Calculated properties

crystal, space group, functional, result
BePbSe₃Sn, P3m1, PBEsol, density 6.376 g/cm3; avg. NN distance rNN 2.601 Å; lattice parameter along the a axis 3.848 Å; c lattice constant 11.61 Å; avg. NN distance at the Be site (6 neighbors) 2.815 Å
C₃NbTaW, I4mm, MS2, density of states within about 0.2 eV of the Fermi energy 0.370 states/eV per atom